According to r2SCAN, Al$_{5}$N$_{2}$As$_{3}$ (R3m) (remark: without LO-TO splitting) has a highest phonon wavenumber at q = 0 (without LO–TO splitting) of 699 1/cm.
At the LDA level, lead(II) bromide (Fm$\bar{3}$m) shows a frequency of the lowest Γ-point optical mode (negative values denote imaginary frequencies) of 63.56 1/cm.
At the LDA level, LuCuSi (P63mc) (+1% biaxial strain in the (0001) plane) shows a density of states within about 0.2 eV of the Fermi energy of 0.167 states/eV per atom, an E(ε) − E(0) of 2.242 meV atom⁻¹ and an average in-plane stress (σ$_{xx}$ + σ$_{yy}$)/2 (tensile > 0) of 2.397 GPa.
According to HSE06, TiHf$_{2}$CN$_{2}$ (I4mm) (keeping the TiNb$_{2}$CN$_{2}$ lattice) has a calculated band-gap energy of 0.0 eV.
According to rVV10, Sn$_{3}$STe$_{5}$ (P3m1) has a V/N of 31 Å³/atom.
According to HSE06, MgZnS$_{2}$ (I$\bar{4}$2d) (uniaxial [110] strain of +2%) has a mean transverse normal strain of -0.666 %.
According to r2SCAN, Nb$_{3}$TiMo$_{4}$ (P4/mmm) has a V/N of 16 Å³/atom.
According to BEEF-vdW, Sr2Pt2Ga (C2/m) has a density of states within about 0.4 eV of the Fermi energy of 0.471 states/eV per atom.
At the PBEsol level, SrIn$_{2}$S$_{2}$Se$_{2}$ (Cccm) shows a frequency of the lowest Γ-point optical mode (negative values denote imaginary frequencies) of 46.17 1/cm, a one-third of the trace of the high-frequency dielectric tensor of 6.598, an orientation-averaged phonon thermal conductivity at 300 K of 1.896 W m⁻¹ K⁻¹, an orientation-averaged phonon thermal conductivity at 300 K for isotopically pure material of 1.909 W m⁻¹ K⁻¹ and a zero-frequency electronic refractive index (directional average) of 2.569.
At the r2SCAN level, Pd$_{2}$CuAl$_{3}$ (P$\bar{3}$m1) shows a ΔH$_{f}$ of -0.7 eV/atom.
According to PBEsol, MoAg$_{2}$Cu (I4/mmm) has a density of states within about 0.2 eV of the Fermi energy of 1.029 states/eV per atom, a mean magnitude of the group velocity on the Fermi surface of 2.241 10⁵ m/s, a modulus of rigidity (Hill average) of 51.20 GPa, a polycrystalline Young's modulus (Hill) of 139.6 GPa, a C$_{11}$ of 196.2 GPa and a C$_{12}$ of 154.8 GPa.
At the r2SCAN level, BeCd$_{3}$S$_{4}$ (P$\bar{4}$3m) shows a V/N of 22 Å³/atom.
At the r2SCAN level, Hf$_{2}$CS (R3m) shows a density of states within about 0.2 eV of the Fermi energy of 0.103 states/eV per atom, a direction-averaged Drude plasma frequency of 1.588 eV, a Drude ħω_p (ab-plane component) of 1.729 eV, an orientationally averaged ρλ figure of merit of 88.49 10⁻¹⁶ Ω m², a ρλ figure of merit for basal-plane transport of 74.94 10⁻¹⁶ Ω m² and an energy relative to the P63/mmc phase of 19.21 meV atom⁻¹.
At the SCAN+rVV10 level, RhPt$_{3}$ (P4/mmm) shows a ΔH$_{f}$ of 0.0 eV/atom.
At the vdW-DF2 level, Y$_{2}$Ni$_{2}$Si (Immm) (keeping the Sc$_{2}$Ni$_{2}$Si lattice) shows a density of states within about 0.2 eV of the Fermi energy of 0.604 states/eV per atom.
At the MACE-MPA-0 (machine-learned potential) level, TlNaCdO2 (C2/m) shows a frequency of the lowest Γ-point optical mode (negative values denote imaginary frequencies) of 33.93 1/cm.
At the PET-OMat-S (machine-learned potential) level, LaIrC$_{2}$ (Cmcm) shows a compression modulus of 157 GPa.
According to r2SCAN, V4GaGeC2 (P-6m2) has a V/N of 12 Å³/atom.
At the HSE06 level, CsSrScI$_{6}$ (P312) shows a calculated band-gap energy of 3.8 eV.
At the PET-OMat-S (machine-learned potential) level, SrAg$_{2}$GeS$_{4}$ (I222) shows a V/N of 23 Å³/atom.
At the GFN1-xTB (tight binding) level, B$_{4}$N$_{3}$P (Cm) (biaxially strained by -0.5% in the (001) plane) shows a calculated band-gap energy of 3.6 eV.
According to HSE06, Mg$_{8}$SeTe$_{7}$ (P3m1) (remark: without LO-TO splitting) has a highest phonon wavenumber at q = 0 (without LO–TO splitting) of 309 1/cm.
According to TM, Sn$_{5}$Si$_{2}$C (P3m1) (at 8 GPa) has a V/N of 23 Å³/atom.
At the HSE06 level, Mg$_{2}$TeS (Cm) shows a highest Γ-point phonon frequency of the simulation cell of 332.8 1/cm and an enthalpy of mixing ΔH$_{mix}$ from the P63mc end members MgTe and MgS of 55.29 meV atom⁻¹.
According to PBEsol, CrRu5 (Cmmm) has a ΔH$_{f}$ of 0.1 eV/atom.
At the r2SCAN level, SnGe$_{2}$Se$_{6}$ (C2/c) shows an a of 13.58 angstrom, a cell length b of 13.66 angstrom, a unit-cell parameter c of 6.272 angstrom, a mass per unit volume of 4.658 g cm⁻³, a mean NN distance of 2.384 angstrom and a β (conventional cell) of 115.3 deg.
According to r2SCAN, ZnCdGa$_{4}$O$_{8}$ (C2/m) (under +2.4% shear between [001] and [010]) has a mean NN distance of 1.928 angstrom, a smallest first-neighbour distance of zinc of 2.055 angstrom and a first-shell Zn bond distance (max.) of 2.160 angstrom.
According to HSE06, TiSiCSn (R3m) has a ΔH$_{f}$ of 0.6 eV/atom.
At the r2SCAN level, Cu$_{5}$Al$_{3}$ (Cmmm) shows a ΔH$_{f}$ of -0.2 eV/atom.
At the r2SCAN level, CsNa2ScP2O8 (P-3m1) (remark: doubtful) shows a reciprocal of the direction-averaged inverse hole effective mass of 2.588 m0.
At the optB88-vdW level, Ba$_{2}$MgInAu$_{4}$Zn$_{4}$ (C2/m) shows a density of states within about 0.4 eV of the Fermi energy of 0.441 states/eV per atom.
According to r2SCAN, wurtzite indium(III) antimonide (P6$_{3}$mc) (biaxially strained by -3% in the (0001) plane) (remark: doubtful: the gap is so narrow that the bands may be crossed or inverted) has a calculated lowest direct bandgap of 0.100 eV. When unstrained InSb (ZnS type, F-43m) is measured, the band gap is 0.17 eV (298 K).